We ran r²SCAN+rVV10 on tricarbonyl(trimethylenemethane)ruthenium adsorbed on a full inhibitor layer of thiophene (bound by thiophene → C4H4S*; 2.5 per nm²) on bare (0001) face of ruthenium (1.57 nm² periodic slab model) and found that its shortest hydrogen–ruthenium distance, from the molecule to the surface is 2.73 angstrom, its z(Ru, precursor) − z(top heavy atom, undisturbed layer) is 2.8 angstrom and its Q_Bader(adsorbate) is -0.05 e.